Calculated properties

a W vacancy near the interface of amorphous HfO2 on monolayer WSe2, 3.2 Å into the monolayer WSe2 from interface 1, at a site bonded to 6 Se by HISS (remark: one site in one model; the carrier is trapped on other atoms nearby; not converged with the cell's size; a broken-symmetry spin state; the same calculation in HSE06 missed its lab check) -> disproportionation energy U_eff for 2 D^q → D^(q+1) + D^(q−1), q = -3 -0.24 eV
O vacancy near the interface of SiO2 on relaxed Si0.25Ge0.75(001), site in the amorphous SiO2 film, 2.9 Å off interface 2, CN = 2 (Si) by r2SCAN (remark: one site in one model; the same calculation in HSE06 missed its lab check) -> disproportionation energy U_eff for 2 D^q → D^(q+1) + D^(q−1), q = +1 -2.62 eV
Zn on Al's site near the interface of amorphous Al2O3 on amorphous InGaZn4O7, 0.9 Å into the amorphous Al2O3 from interface 2, at a site bonded to 5 O by TASK (remark: one site in one model; involves a charge at which the stack's own anions bond to each other; not converged with the cell's size; the same calculation in HSE06 missed its lab check) -> disproportionation energy U_eff for 2 D^q → D^(q+1) + D^(q−1), q = 0 0.59 eV
nitrogen vacancy near the Al2O3/Al0.25Ga0.75N(0001) interface, 6.1 Å into the Al0.25Ga0.75N from interface 2 (N-face (000-1) Al0.25Ga0.75N against Al2O3), site bonded to 4 Ga by HISS (remark: one site in one model; the same calculation in HSE06 missed its lab check) -> disproportionation energy U_eff for 2 D^q → D^(q+1) + D^(q−1), q = +1 2.64 eV, disproportionation energy U_eff for 2 D^q → D^(q+1) + D^(q−1), q = 0 -0.20 eV